Computed values

| crystal | symmetry | system | theory | remark | result |
|---|---|---|---|---|---|
| tetragonal CdKRbO₂(110) | I4mm | film 11.3 angstroms in thickness | r²SCAN | - | electron affinity 2.04 eV |
| AgFeZr₄ | - | slab model of the (110) surface, t ≈ 9 Å, outermost Zr atoms replaced with Ti | vdW-DF-cx | - | mean density of states in a window of roughly ±0.2 eV centred on EF 1.103 states/eV per atom |
| monoclinic In₃Se₄ | C2/m | - | r²SCAN-L | - | mean density of states in a window of roughly ±0.2 eV centred on EF 0.189 states/eV per atom |
| orthorhombic In₂AuPd₈(001) | Immm | film 12.0 angstroms in thickness | HSE06 | - | E_vac − EF 4.69 eV |
| tetragonal PtFe₂B₂ | P4/mbm | - | SevenNet-l3i5 (machine-learned potential) | - | polycrystalline shear modulus in the Voigt-Reuss-Hill approximation 48.89 GPa; Young's modulus (Voigt–Reuss–Hill average) 138.6 GPa; single-crystal elastic constant C11 404.6 GPa; single-crystal elastic constant C12 275.9 GPa; single-crystal elastic constant C13 243.9 GPa; single-crystal elastic constant C33 281.8 GPa |
| rhombohedral Mo₂Ti₃ | R-3m | - | rVV10 | doubtful: it includes the strain energy of another functional's geometry | E_f -0.09 eV atom⁻¹ |
| monoclinic Al₄Cu₂Ti₃(010) | C2/m | film 4.2 angstroms in thickness | r²SCAN | - | E_vac − EF 4.51 eV |
| tetragonal PtRu(110) | P4/nmm | film 3.8 angstroms in thickness | WC | - | E_vac − EF 5.20 eV |